Computed values

Q: What does DFT-PBEsol give for L12 Ni3Ge (Pm-3m)?
A: The calculated band gap Eg is 0.00 eV.

Task: estimate the hybrid DFT (HSE06) result for monoclinic NbW₂Se₆ (Cm).
Answer: calculated band gap Eg 0.00 eV

Task: estimate the HISS result for NbSSe (R3m).
Answer: calculated band gap Eg 0.00 eV

Q: What does PBEsol+DMFT give for VW3C2N2 (P3m1)?
A: The calculated band gap Eg is 0.00 eV.

Task: estimate the r2SCAN-L result for trigonal NbPb₂S₅Se (P3m1) (in the unit cell of NbSn₂S₅Se).
Answer: calculated band gap Eg 0.00 eV

Task: estimate the WC result for tetragonal Co₄AuSn₅ (P4/mmm).
Answer: calculated band gap Eg 0.00 eV

Q: What does DFT-PBEsol give for rhombohedral Zr₂IrRu₃ (R3̄m) (+1.5% equibiaxial strain in (0001))?
A: The calculated band gap Eg is 0.00 eV.

Q: What does HISS give for hexagonal FePdS₂ (P6̄m2) (under 4 GPa pressure)?
A: The calculated band gap Eg is 0.00 eV.

Task: estimate the DFT-PBEsol result for VCrGaC (P63mc).
Answer: calculated band gap Eg 0.00 eV

Task: estimate the DFT (r2SCAN) result for cubic LaLuO₃ (Pm3̄m).
Answer: calculated band gap Eg 1.82 eV
In experiments on LaLuO3 (perovskite, Pnma), the optical gap is 5.6 eV.

Task: estimate the DFT-PBEsol result for hexagonal Y₃PdNiCuSi₃ (P6̄) (+2.4% equibiaxial strain in (0001)).
Answer: calculated band gap Eg 0.00 eV

Task: estimate the evGW0@r2SCAN result for tetragonal PbHgSe₂ (I4̄2d).
Answer: calculated band gap Eg 1.64 eV

Task: estimate the DFT-PBEsol result for monoclinic AuSbSe (C2/m) (under 4 GPa pressure).
Answer: calculated band gap Eg 0.00 eV

Task: estimate the PBEsol+DMFT result for L10 NiPt (P4/mmm) (+2.4% biaxial strain in the (100) plane).
Answer: calculated band gap Eg 0.00 eV
Experiment gives unstrained Pt0.5Ni0.5 (alloy, disordered fcc, Fm-3m) a band gap of 0 eV (a metal, no gap).

Q: What does DFT (r2SCAN) give for rhombohedral CoAgCu₅ (R3m)?
A: The calculated band gap Eg is 0.00 eV.

Q: What does SCAN give for tetragonal CaIrAl₄Si₂ (P4/mmm) (under +3.6% shear between [100] and [001])?
A: The calculated band gap Eg is 0.00 eV.